tetragonal magnesium manganite in #141, element: Mn | harmonic phonons (r2SCAN+U, with PBE+U's Born charges) | lowest optical phonon at Γ (negative if imaginary) by r2SCAN+U 134 cm⁻¹ | highest phonon at Γ without the LO shift by r2SCAN+U 673 cm⁻¹ | lowest phonon among the waves that double the cell (negative if imaginary) by r2SCAN+U 93 cm⁻¹ | most imaginary phonon (negative, or 0 if there is none) by r2SCAN+U 0 cm⁻¹ | top of the phonon spectrum by r2SCAN+U 723 cm⁻¹ | mean phonon frequency by r2SCAN+U 385 cm⁻¹
cubic ZrVF₆ in #225 | harmonic phonons (r2SCAN+U, with PBE+U's Born charges) | lowest optical phonon at Γ (negative if imaginary) by r2SCAN+U 3 cm⁻¹ | highest phonon at Γ without the LO shift by r2SCAN+U 632 cm⁻¹ | lowest phonon among the waves that double the cell (negative if imaginary) by r2SCAN+U 7 cm⁻¹ | most imaginary phonon (negative, or 0 if there is none) by r2SCAN+U 0 cm⁻¹ | top of the phonon spectrum by r2SCAN+U 645 cm⁻¹ | mean phonon frequency by r2SCAN+U 274 cm⁻¹